First-principles data

| Compound | Symmetry | System | Functional | Result |
|---|---|---|---|---|
| alpha-PbO2 | - | +2% biaxial strain in the (100) plane, other dimensions held | PET-OMAD-S+D3(BJ) (machine-learned potential) | lowest optical phonon frequency at Γ (imaginary shown as negative) 74.68 cm-1 |
| Ca2PbSnO6 | C2/m | - | GGA-PBE | average of the 12 shortest interatomic distances from the Ca site 2.929 Å |
| Ta4AlGeC2 | P-6m2 | - | LDA | ΔH_f -0.57 eV per atom |
| MnFeAs | P4/nmm | +1.5% biaxial strain in the (001) plane | GGA-PBEsol | relative change in the (001) interplanar spacing -1.004 % |